Ti5Sn3 (P63/mcm); PBEsol+DMFT at 600 K with a fixed double counting, paramagnetic; computed paramagnetic-phase band gap from dynamical mean-field theory: 0.0 eV; correlation-induced mass enhancement calculated with DMFT: 1.3; DMFT-calculated electronic heat capacity coefficient per f.u.: 22.6 mJ/(mol K²); largest equal-time local moment along one axis in DMFT: 1.70 μB; largest persistent on-site moment along one axis in the paramagnetic DMFT solution: 0.2 μB
Ni₃Pt (R3̄m, #166), double counting: fixed, kelvin: 600; PBEsol+DMFT at 600 K with a fixed double counting, paramagnetic; computed paramagnetic-phase band gap from dynamical mean-field theory: 0.0 eV; correlation-induced mass enhancement calculated with DMFT: 2.1; DMFT-calculated electronic heat capacity coefficient per f.u.: 50.3 mJ/(mol K²); largest persistent on-site moment along one axis in the paramagnetic DMFT solution: 0.4 μB; largest equal-time local moment along one axis in DMFT: 1.06 μB
spinel LiRh₂O₄, double counting: following, kelvin: 600; PBEsol+DMFT at 600 K, paramagnetic; computed paramagnetic-phase band gap from dynamical mean-field theory: 0.0 eV; correlation-induced mass enhancement calculated with DMFT: 1.4; DMFT-calculated electronic heat capacity coefficient per f.u.: 29.4 mJ/(mol K²); largest persistent on-site moment along one axis in the paramagnetic DMFT solution: 0.3 μB; largest equal-time local moment along one axis in DMFT: 1.22 μB
LuCrO3 (Pnma), double counting: following, kelvin: 600; PBEsol+DMFT at 600 K, paramagnetic; computed paramagnetic-phase band gap from dynamical mean-field theory: 2.4 eV; largest persistent on-site moment along one axis in the paramagnetic DMFT solution: 2.9 μB; largest equal-time local moment along one axis in DMFT: 3.04 μB
CuMnF4 (I4/mcm), double counting: following, kelvin: 600; PBEsol+DMFT at 600 K, paramagnetic; computed paramagnetic-phase band gap from dynamical mean-field theory: 6.2 eV; largest persistent on-site moment along one axis in the paramagnetic DMFT solution: 4.9 μB; largest equal-time local moment along one axis in DMFT: 4.93 μB
Mn₆Ir₂N (P4/mmm, #123), double counting: fixed, kelvin: 600; PBEsol+DMFT at 600 K with a fixed double counting, paramagnetic; computed paramagnetic-phase band gap from dynamical mean-field theory: 0.0 eV; largest persistent on-site moment along one axis in the paramagnetic DMFT solution: 2.3 μB; largest equal-time local moment along one axis in DMFT: 2.94 μB
CaLaNi₁₀ (P6/mmm, #191), u: 7.8, double counting: fixed, kelvin: 600; PBEsol+DMFT at 600 K with U = 7.8 eV and a fixed double counting, paramagnetic; computed paramagnetic-phase band gap from dynamical mean-field theory: 0.0 eV; correlation-induced mass enhancement calculated with DMFT: 1.9; DMFT-calculated electronic heat capacity coefficient per f.u.: 82.9 mJ/(mol K²); largest persistent on-site moment along one axis in the paramagnetic DMFT solution: 0.3 μB; largest equal-time local moment along one axis in DMFT: 1.02 μB
MgMnVTe₃ (Amm2, #38), double counting: following, kelvin: 600; PBEsol+DMFT at 600 K, paramagnetic; computed paramagnetic-phase band gap from dynamical mean-field theory: 0.0 eV; largest persistent on-site moment along one axis in the paramagnetic DMFT solution: 4.8 μB; largest equal-time local moment along one axis in DMFT: 4.78 μB
Sr₃MnN₃ (P6₃/m, #176), double counting: following, kelvin: 600; PBEsol+DMFT at 600 K, paramagnetic; computed paramagnetic-phase band gap from dynamical mean-field theory: 0.0 eV; correlation-induced mass enhancement calculated with DMFT: 3.2; DMFT-calculated electronic heat capacity coefficient per f.u.: 47.6 mJ/(mol K²); long-lived local magnetic moment (DMFT): 1.8 μB; DMFT instantaneous local magnetic moment: 2.32 μB
CsTi₂Te₃ (P4/mmm, #123), double counting: fixed, kelvin: 600; PBEsol+DMFT at 600 K with a fixed double counting, paramagnetic; computed paramagnetic-phase band gap from dynamical mean-field theory: 0.0 eV; correlation-induced mass enhancement calculated with DMFT: 3.2; DMFT-calculated electronic heat capacity coefficient per f.u.: 86.0 mJ/(mol K²); largest persistent on-site moment along one axis in the paramagnetic DMFT solution: 1.3 μB; largest equal-time local moment along one axis in DMFT: 1.89 μB
TiMn₆Ge₆ (P6/mmm, #191), double counting: fixed, kelvin: 600; PBEsol+DMFT at 600 K with a fixed double counting, paramagnetic; computed paramagnetic-phase band gap from dynamical mean-field theory: 0.0 eV; largest persistent on-site moment along one axis in the paramagnetic DMFT solution: 1.9 μB; largest equal-time local moment along one axis in DMFT: 2.57 μB
NaFeMoO₅ (C2/c, #15), double counting: following, kelvin: 600; PBEsol+DMFT at 600 K, paramagnetic; computed paramagnetic-phase band gap from dynamical mean-field theory: 1.1 eV; largest persistent on-site moment along one axis in the paramagnetic DMFT solution: 4.6 μB; largest equal-time local moment along one axis in DMFT: 4.64 μB
Cs₂NaCrCl₆ (Fm3̄m, #225), u: 7.0, double counting: following, kelvin: 600; PBEsol+DMFT at 600 K with U = 7 eV, paramagnetic; computed paramagnetic-phase band gap from dynamical mean-field theory: 2.3 eV; largest persistent on-site moment along one axis in the paramagnetic DMFT solution: 3.1 μB; largest equal-time local moment along one axis in DMFT: 3.21 μB
MnNi₂ (Pnma, #62), double counting: fixed, kelvin: 600; PBEsol+DMFT at 600 K with a fixed double counting, paramagnetic; computed paramagnetic-phase band gap from dynamical mean-field theory: 0.0 eV; largest persistent on-site moment along one axis in the paramagnetic DMFT solution: 3.5 μB; largest equal-time local moment along one axis in DMFT: 3.67 μB
Co₃RhN (Pm3̄m, #221), double counting: fixed, kelvin: 600; PBEsol+DMFT at 600 K with a fixed double counting, paramagnetic; computed paramagnetic-phase band gap from dynamical mean-field theory: 0.0 eV; correlation-induced mass enhancement calculated with DMFT: 2.1; DMFT-calculated electronic heat capacity coefficient per f.u.: 60.4 mJ/(mol K²); largest persistent on-site moment along one axis in the paramagnetic DMFT solution: 0.8 μB; largest equal-time local moment along one axis in DMFT: 1.64 μB
TiCrAs (Pnma, #62), double counting: fixed, kelvin: 600; PBEsol+DMFT at 600 K with a fixed double counting, paramagnetic; computed paramagnetic-phase band gap from dynamical mean-field theory: 0.0 eV; correlation-induced mass enhancement calculated with DMFT: 2.6; DMFT-calculated electronic heat capacity coefficient per f.u.: 23.3 mJ/(mol K²); largest persistent on-site moment along one axis in the paramagnetic DMFT solution: 1.5 μB; largest equal-time local moment along one axis in DMFT: 2.49 μB